Computed values

1. W₄Mo₃N₇ (P6̄m2), P-6m2 order with 7% unlike pairs: PBE (remark: doubtful: it includes the strain energy of another functional's geometry) E_rel (reference: P6̄m2 ordering, 21% unlike pairs) 13.00 meV per atom